## Ga2AlP3 (space group Imm2), (010) surface, 5.8 Å film
PBE+D3(BJ) results
ionization energy: 5.58 eV

## ordered Sn0.5Ge0.25Si0.25 (space group R3m), (11-20) face, 4.3 Å film, hydrogen-capped
r2SCAN results
ionization energy: 5.07 eV